First-principles data

PBEsol predicts that Si: silicon with 3 N added and 1 Si removed, in charge state +1, structure 7404fc has an energy from the start of -1.31 eV.